First-principles data

Within DFT (r2SCAN), Ti3TaP4 [R3m, rhombohedral] is found to have a B_0 of 157 GPa.